Computed values

Calculations on a surface Ru atom (bonded to O and 9 Ru, and to Ga of the adsorbate; 1.1 Å below the adsorbate-free surface's top heavy atom; one of 3 alike) beside reacted GaMe3 (split into CH3Ga (on Ru) and 2 × CH3 (on Ru)) on (0001) face of ruthenium with 25% of its hcp hollows filled by oxygen in a 2×2 superstructure (θ = 0.99 nm⁻²) with r²SCAN on r²SCAN+rVV10 geometries (remark: other products may be lower) yield a Bader atomic charge q(Ru) in the electronic ground state of 0.15 e and a net Bader charge of the core-ionized ruthenium atom, core-hole charge included of -0.15 e.

With HSE06 on r²SCAN+rVV10 geometries, we obtain for vacancy-compensated Ca-doped Pca2₁ Hf0.5Zr0.5O2, Ca on 3.12% of cation sites and vacancies on 1.56% of O sites (uniform cation-plane-crossing switching path through Pbcm (oxygen crosses), (111) film, ε_biax = 0%, one quasirandom Zr16Hf15CaO63 cell) (remark: not checked against measurements) a ΔEsw (switching barrier) of 178.7 meV per formula unit.

With ωB97X-D3(BJ), we obtain for gaseous Ta(NMe2)4 (name: tetrakis(dimethylamido)tantalum) a Hirshfeld charge on Ta of 0.62 e, a Hirshfeld charge per dimethylamido ligand of -0.15 e, a Ta Hirshfeld spin population of 0.79 and a net Hirshfeld spin per N(CH3)2 fragment of 0.05.

Calculations on rutile TiO2 with 2 Bi for Ti and 1 O vacancy in 16 formula units (lowest arrangement found, stress-free, space group Cm, the ideal rutile cell's axes a ≤ b, single domain at 0 K and fixed strain) with DFT-PBEsol (remark: the same calculation in r2SCAN+rVV10 missed its lab check; the rutile cell can't hold a distortion that may lower it; the cell is polar, so this may be a frozen ferroelectric's response; undoped rutile TiO2 comes out much too soft) yield an isotropic average of the static dielectric tensor of 177, a static dielectric constant ε0 in the a direction of 170, a static εr along b of 170 and a c-axis static dielectric constant of 191.